Calculated properties

Sn<sub>2</sub>Si<sub>2</sub>CGe<sub>3</sub> (space group Cmm2, No. 35), neutral Va<sub>Si</sub> defect (next to 1 C), supercell size: 32 atoms; optPBE-vdW; calculated HOMO-LUMO gap 0.000 eV
Sn3Ge11Si2 (space group P3m1), C substituting for Ge (site 8 of 11), 1 in 33; HSE06; calculated HOMO-LUMO gap 0.079 eV
Rb<sub>4</sub>IrO<sub>4</sub> (space group C2/m, No. 12), neutral Va<sub>Rb</sub> defect (4-fold site), supercell size: 36 atoms; r2SCAN0 (remark: doubtful: the k-mesh, or the interpolation on it, may be too coarse); calculated HOMO-LUMO gap 0.925 eV
CdInSbTe (space group R3m, No. 160), Bi<sub>Sb</sub> defect, 1/7 substitution; LDA; calculated HOMO-LUMO gap 0.000 eV
Pb<sub>2</sub>SnSe<sub>2</sub>Te (space group P-3m1, No. 164), I<sub>Te</sub> defect, 1/4 substitution; rev-vdW-DF2; calculated HOMO-LUMO gap 0.000 eV
Zr<sub>2</sub>TiGeO<sub>8</sub> (space group C222, No. 21), vanadium incorporated on the titanium sublattice, 1/4 substitution; DD-r2SCANH; calculated HOMO-LUMO gap 4.304 eV; total spin moment m<sub>s</sub> of the cell 1 Bohr magnetons; largest single-site spin moment (m<sub>max</sub>) 0.841 Bohr magnetons
RbEuAsS<sub>3</sub> (space group P2<sub>1</sub>/c, No. 14), Sr<sub>Rb</sub> defect, 1/4 substitution; HISS; calculated HOMO-LUMO gap 1.551 eV; total spin moment m<sub>s</sub> of the cell 27 Bohr magnetons; largest single-site spin moment (m<sub>max</sub>) 6.944 Bohr magnetons
α-V2O5 (space group Pmmn), Au substituting for V, 1 in 8; MGGAC; calculated HOMO-LUMO gap 0.216 eV
SnSi<sub>2</sub> (space group P2/m, No. 10); optB88-vdW; calculated HOMO-LUMO gap 0.000 eV
D019 Ti<sub>3</sub>Al, W<sub>Al</sub> defect, 1/6 substitution; HSE06; calculated HOMO-LUMO gap 0.000 eV
Al5P3AsSb (space group R3m), Ge substituting for As, 1 in 4; vdW-DF-cx (remark: doubtful: the moment doesn't fit the electron count, so bands are partly filled on this k-mesh); calculated HOMO-LUMO gap 0.000 eV
CuHg<sub>2</sub>InSe<sub>4</sub> (space group Cm, No. 8); PBEsol+D3(BJ); calculated HOMO-LUMO gap 0.000 eV
In<sub>3</sub>Ga<sub>3</sub>AlSb<sub>7</sub> (space group Cm, No. 8); N12; calculated HOMO-LUMO gap 0.000 eV
HfVF<sub>6</sub> (space group Fm-3m, No. 225), Ti<sub>V</sub> defect, 1/4 substitution; r2SCAN+rVV10 (remark: doubtful: the cell's symmetry or starting geometry may have kept it from a lower structure); calculated HOMO-LUMO gap 0.000 eV
anatase (TiO<sub>2</sub>), Rh<sub>Ti</sub> defect, 1/10 substitution; HSE06; calculated HOMO-LUMO gap 1.874 eV; total spin moment m<sub>s</sub> of the cell 1 Bohr magnetons; largest single-site spin moment (m<sub>max</sub>) 0.720 Bohr magnetons
Cs2Sr2AsBi (space group P4mm), neutral As interstitial, 24-atom cell; GGA-PBEsol; calculated HOMO-LUMO gap 0.000 eV
Ba<sub>4</sub>PbSn<sub>3</sub>O<sub>12</sub> (space group Im-3m, No. 229), Ge<sub>Sn</sub> defect, 1/6 substitution; HSE06; calculated HOMO-LUMO gap 1.301 eV
SnPtS2Se2 (space group C2), Sb substituting for Sn, 1 in 4; LDA; calculated HOMO-LUMO gap 0.000 eV
Ca<sub>2</sub>NiTe<sub>4</sub>O<sub>10</sub>Cl<sub>2</sub> (space group P-1, No. 2), Sb<sub>Te</sub> defect (4-fold site), 1/8 substitution; DD-RSH-CAM; calculated HOMO-LUMO gap 2.436 eV; total spin moment m<sub>s</sub> of the cell 3 Bohr magnetons; largest single-site spin moment (m<sub>max</sub>) 1.838 Bohr magnetons
In<sub>7</sub>SnAs<sub>5</sub>Sb (space group P1, No. 1), dopants close together; HSE06; calculated HOMO-LUMO gap 0.049 eV
In<sub>6</sub>N<sub>2</sub>PAs<sub>3</sub> (space group P1, No. 1), neutral P<sub>As</sub> defect (site 2 of 3), supercell size: 24 atoms; r2SCAN-L; calculated HOMO-LUMO gap 0.000 eV
ZrTiGe<sub>2</sub>Te<sub>2</sub> (space group P4mm, No. 99), Hf<sub>Zr</sub> defect, 1/4 substitution; HSE06; calculated HOMO-LUMO gap 0.000 eV
MgCdTe<sub>2</sub> (space group Pmn2<sub>1</sub>, No. 31), neutral Va<sub>Mg</sub> defect, supercell size: 32 atoms; HSE06 (remark: doubtful: the run may have ended in a false, metastable or unconverged electronic or spin state); calculated HOMO-LUMO gap 0.000 eV
InGa<sub>3</sub>P<sub>2</sub>As<sub>2</sub> (space group Amm2, No. 38), neutral Va<sub>P</sub> defect (next to 4 Ga), supercell size: 32 atoms; HSE06; calculated HOMO-LUMO gap 0.000 eV
AgP2BiS6 (space group P-1), As substituting for S (site 2 of 6), 1 in 24; HISS; calculated HOMO-LUMO gap 1.672 eV; total spin moment m<sub>s</sub> of the cell 1 Bohr magnetons; largest single-site spin moment (m<sub>max</sub>) 0.354 Bohr magnetons
RbNa<sub>5</sub>As<sub>2</sub> (space group Immm, No. 71); GGA-PBEsol; calculated HOMO-LUMO gap 0.000 eV
B1 CdSe, Ru<sub>Cd</sub> defect, doped with 12.5% ruthenium; HSE06; calculated HOMO-LUMO gap 0.000 eV
SnGe<sub>5</sub> (space group P2<sub>1</sub>, No. 4), Sb<sub>Ge</sub> defect (site 5 of 5), 1/20 substitution; GGA-PBEsol; calculated HOMO-LUMO gap 0.000 eV
In<sub>2</sub>Sb<sub>2</sub>S<sub>3</sub>Te<sub>3</sub> (space group R3m, No. 160), P<sub>S</sub> defect (site 3 of 3), 1/12 substitution; rVV10; calculated HOMO-LUMO gap 0.000 eV
Ba<sub>3</sub>InS<sub>4</sub>Cl (space group I4/mcm, No. 140), neutral Va<sub>In</sub> defect, supercell size: 36 atoms; r²SCAN; calculated HOMO-LUMO gap 0.761 eV
Mo<sub>2</sub>STe<sub>3</sub> (space group P-6m2, No. 187), neutral Va<sub>Mo</sub> defect (site 2 of 3), supercell size: 36 atoms; r2SCAN+rVV10; calculated HOMO-LUMO gap 0.000 eV
InSiTe<sub>3</sub> (space group P-31m, No. 162), Ru<sub>Si</sub> defect, 1/6 substitution; LDA; calculated HOMO-LUMO gap 0.138 eV